DFT results

Calculations on P on Si's site next to Ti on Si's site in 4H-SiC [P63mc] (4H polytype, charge 0, spin 1/2, on the quasi-cubic site of Si and the quasi-cubic site of Si, about C1 symmetry, nucleus: P with 4 C at 1.75 to 1.83 Å, part of the defect, 3.16 Å from the atom with the most spin) with HSE06 yield a Voronoi atomic spin population ρ of 0.015 electrons, an atomic s spin population ρs (PAW sphere) of 0.006 electrons, a p contribution to the site's PAW-sphere spin magnetisation of 0.007 electrons and a d-projected spin magnetization within the atom's PAW sphere of 0.001 electrons.

Calculations on Os on Hf's site in monoclinic HfO2 [P21/c] (charge +1, spin 3/2, about C1 symmetry, nucleus: Hf with 7 O at 2.03 to 2.33 Å, 3.37 Å from the atom with the most spin) with DD-PBE0 on HSE06 geometries yield a Voronoi atomic spin population ρ of 0.006 electrons.